DFT results

ordered Sr0.5Ba0.5HfO3 (P4/mmm), fixed SrPbHf2O6 cell by PBEsol → mean distance to the nearest neighbour 2.211 Å, mean distance from the Ba site to its 12 nearest neighbours 2.926 Å
delafossite ScCuO2 (R-3m), +2.25% shear strain between [11-20] and [1-100] by PBEsol → mean distance to the nearest neighbour 1.888 Å, shortest distance from O to its first shell of neighbours 1.817 Å, longest distance from O to its first shell of neighbours 1.817 Å
Al3 Cu1 Pr1 (I4mm), shear strain of +2.25% between the [110] and [001] directions by PBEsol → mean distance to the nearest neighbour 2.536 Å, shortest distance from Pr to its first shell of neighbours 3.091 Å, longest distance from Pr to its first shell of neighbours 3.415 Å
Mo1 Re1 S3 Se1, 2D form, under an in-plane biaxial strain of -1% by PBE → mean distance to the nearest neighbour 2.416 Å, height between the outermost atoms 3.475 Å, shortest distance from Re to its first shell of neighbours 2.373 Å, longest distance from Re to its first shell of neighbours 2.519 Å
In1 Sb3 Te6 (Cm), shear strain of +5.4% between the [001] and [010] directions by r2SCAN+D3(BJ) → mean distance to the nearest neighbour 2.960 Å, shortest distance from Sb to its first shell of neighbours 2.916 Å, longest distance from Sb to its first shell of neighbours 3.225 Å
ordered W0.5Mo0.5Se2 (P-6m2), +2.4% biaxial (0001) strain at constant perpendicular cell length by PBE+D3(BJ) → mean distance to the nearest neighbour 2.549 Å, shortest distance from Se to its first shell of neighbours 2.546 Å, longest distance from Se to its first shell of neighbours 2.552 Å
ordered Sc0.5In0.25Al0.25N (P2/m), -1.5% biaxial (001) strain at constant perpendicular cell length by LDA → mean distance to the nearest neighbour 2.139 Å, shortest distance from Al to its first shell of neighbours 2.091 Å, longest distance from Al to its first shell of neighbours 2.132 Å
ordered InTe0.25Se0.5S0.25 (P3m1) by PBE+D3(BJ) → mean distance to the nearest neighbour 2.680 Å, lattice constant a 4.071 Å, lattice constant c 16.77 Å, mean distance from the In site to its 4 nearest neighbours 2.710 Å
Al1 Cu1 Mo1 W1 (F-43m), fixed TiWMoAl cell by PBE → mean distance to the nearest neighbour 2.735 Å, mean distance from the Cu site to its 8 nearest neighbours 2.735 Å
Ga5AlP6 (C222), +2.4% biaxial strain in the (001) plane, other dimensions held by r2SCAN → mean distance to the nearest neighbour 2.400 Å, shortest distance from Ga to its first shell of neighbours 2.399 Å, longest distance from Ga to its first shell of neighbours 2.402 Å
ordered Sn0.4Si0.6O2 (C2), fixed Ge2Si3O10 cell by r2SCAN → mean distance to the nearest neighbour 1.677 Å, mean distance from the Sn site to its 4 nearest neighbours 1.927 Å
Ta3AlC2 MAX phase, +2% biaxial (0001) strain at constant perpendicular cell length by PBEsol → mean distance to the nearest neighbour 2.315 Å, shortest distance from Al to its first shell of neighbours 2.881 Å, longest distance from Al to its first shell of neighbours 3.139 Å
C1 Pb1 Si1 Sn1 (R3m), fixed GeSiCSn cell by rev-vdW-DF2 → mean distance to the nearest neighbour 2.185 Å, mean distance from the Pb site to its first shell of neighbours 2.732 Å
Ge2 Ir1 Ni1 (Pmn21), +2% biaxial (001) strain at constant perpendicular cell length by PBEsol → mean distance to the nearest neighbour 2.422 Å, shortest distance from Ge to its first shell of neighbours 2.419 Å, longest distance from Ge to its first shell of neighbours 2.608 Å
Mo1 Pb1 Se4 (P3m1), fixed SnMoSe4 cell by rev-vdW-DF2 → mean distance to the nearest neighbour 2.713 Å, mean distance from the Pb site to its 6 nearest neighbours 2.824 Å
S4 Sn1 Ti1 (P3m1), fixed ZrSnS4 cell by r2SCAN+D3(BJ) → mean distance to the nearest neighbour 2.527 Å, mean distance from the Ti site to its 6 nearest neighbours 2.483 Å
ordered Cd0.25Hg0.25Zn0.5S (P3m1), +2.4% biaxial (0001) strain at constant perpendicular cell length by PBEsol → mean distance to the nearest neighbour 2.409 Å, shortest distance from Hg to its first shell of neighbours 2.541 Å, longest distance from Hg to its first shell of neighbours 2.547 Å
Co1 Fe2 Ni1 (P4/mmm), shear strain of +3% between the [001] and [100] directions by PBEsol → mean distance to the nearest neighbour 2.401 Å, shortest distance from Ni to its first shell of neighbours 2.389 Å, longest distance from Ni to its first shell of neighbours 2.885 Å
As1 S1 Sb1 Te2, 2D form, under an in-plane biaxial strain of +1.6% by LDA → mean distance to the nearest neighbour 2.783 Å, height between the outermost atoms 6.736 Å, shortest distance from Sb to its first shell of neighbours 2.668 Å, longest distance from Sb to its first shell of neighbours 2.668 Å
ordered ZrNCl0.5Br0.5 (Pmm2), fixed Ti2N2ClBr cell by PBE+D3(BJ) → mean distance to the nearest neighbour 2.240 Å, mean distance from the Zr site to its 4 nearest neighbours 2.082 Å
GeSb2S2Te2 (R3m), +3% biaxial strain in the (0001) plane, other dimensions held by rev-vdW-DF2 → mean distance to the nearest neighbour 2.870 Å, shortest distance from Te to its first shell of neighbours 2.991 Å, longest distance from Te to its first shell of neighbours 3.384 Å
Li1 Rb1 S1 (P63/mmc), fixed KLiS cell by PBEsol → mean distance to the nearest neighbour 2.700 Å, mean distance from the Rb site to its 12 nearest neighbours 3.267 Å
Cd5 Th3 (Cmcm), fixed Th3Tl5 cell by r2SCAN → mean distance to the nearest neighbour 3.106 Å, mean distance from the Cd site to its first shell of neighbours 3.314 Å
3C-silicon carbide, +2% biaxial (001) strain at constant perpendicular cell length by PBEsol → mean distance to the nearest neighbour 1.913 Å, shortest distance from Si to its first shell of neighbours 1.913 Å, longest distance from Si to its first shell of neighbours 1.913 Å